Calculated properties

* ZrSeTe (C2/m, No. 12): r2SCAN+D3(BJ) calculated bandgap energy 0.0 eV
* SnMg2Ge3O6 (Cm, No. 8): DFT-HSE06 calculated bandgap energy 2.6 eV